First-principles data

Formula & Functional & Remark & Result \\
\hline
fcc Al (111)/cubic NiMnSb (111) stack, coincidence cell 2 & r2SCAN+rVV10 & - & work of separation 2.49 J m-2; closest atomic contact across the interface 2.48 Å; ΔΦ (Al relative to NiMnSb) 0.275 eV \\
cubic CsPbBr$_{3}$ (110)/orthorhombic ScAlN$_{2}$ (110) [wurtzite (10-10)] stack, coincidence cell 2 & r2SCAN+rVV10 & - & work of separation 0.969 J m-2; closest atomic contact across the interface 2.39 Å; interfacial dipole shift 1.62 eV \\
BP (110)/Sn interface & r2SCAN & - & interfacial energy 1.42 J m-2 \\
monoclinic Ga$_{4}$GeO$_{8}$ (001) deposited on delafossite CuCrO$_{2}$ (1-102) & r2SCAN+rVV10 with HSE06 band edges & - & valence band step from CuCrO$_{2}$ to Ga$_{4}$GeO$_{8}$ -2.26 eV; conduction band step from CuCrO$_{2}$ to Ga$_{4}$GeO$_{8}$ -1.27 eV \\
tetragonal BaSrTi$_{2}$O$_{6}$ (100) [perovskite (110)] deposited on tetragonal HgCdTe$_{2}$ (100) [zincblende (110)] & r2SCAN+rVV10 with HSE06 band edges & - & valence band step from HgCdTe$_{2}$ to BaSrTi$_{2}$O$_{6}$ -2.58 eV; conduction band step from HgCdTe$_{2}$ to BaSrTi$_{2}$O$_{6}$ 0.293 eV \\
Fm-3m NiSi2(110) on Fm-3m RbI(110), fit 3 & r2SCAN+rVV10 & - & closest atomic contact across the interface 2.89 Å; interfacial dipole shift 1.43 eV \\
Pb impurity in Cu at T = 600 K & r2SCAN & - & grain boundary segregation free energy -0.881 eV; lowest site segregation energy ΔE$_{seg}$ -1.33 eV; ΔV per solute atom 14.3 Å³ \\
monolayer HfS$_{2}$ stacked on monolayer Mo$_{0.5}$W$_{0.5}$Se$_{2}$ & r2SCAN+rVV10 with HSE06 band edges & - & conduction band step from Mo$_{0.5}$W$_{0.5}$Se$_{2}$ to HfS$_{2}$ -1.16 eV \\
Fm-3m AgBr(100) on P63/mmc MoSe2(0001) & r2SCAN+rVV10 & - & work of separation 0.394 J m-2; closest atomic contact across the interface 3.31 Å; interfacial dipole shift 0.275 eV \\
a-Si$_{0.7}$Be$_{0.3}$O$_{1.7}$ on top of GaN & r2SCAN with hybrid band edges & a learned potential made the glass & valence band offset (barrier for holes) 1.54 eV \\
anti-Ruddlesden–Popper Ca$_{4}$Bi$_{2}$O (001)/cubic Si (111) stack & r2SCAN+rVV10 & - & closest atomic contact across the interface 2.83 Å \\
orthorhombic Sr$_{2}$PdO$_{3}$ (001)/trigonal HfS$_{2}$ (0001) stack & r2SCAN+rVV10 & - & work of separation 0.512 J m-2; closest atomic contact across the interface 3.10 Å; interfacial dipole shift -1.97 eV \\